an O vacancy holding two H in amorphous In-Ga-Zn oxide (In:Ga:Zn = 4:2:3), mean over sites by HSE06 (relaxed in HSE06) + transition-state theory with r2SCAN prefactors (remark: a learned potential made the glass; not checked against measurements; in r2SCAN it would probably ionise first at some sites; leaves out hops that are too fast for the theory, which lowers the mean) → log10(k/s⁻¹) of the lowest-barrier metal-to-metal H hop at 400 °C, q = 0 7.8